Simulation summary

the first intermediate in the aqueous cleavage of the Ta-O bond of TaO(OH)2-OTaO(OH)2 (a cluster model of Ta2O5) by H3PO4, 6 further explicit waters, etchant at 1 mol/L, a path on which the metal first binds the new group; at this point: with the bond whole and a new group other than water on the metal | ωB97M-V/SMD//B3LYP-D4 | WBI(Ta–O_leaving) 0.68 | intrinsic atomic orbital (IAO) charge on the Ta center 1.99 e | IAO charge on the leaving O -0.79 e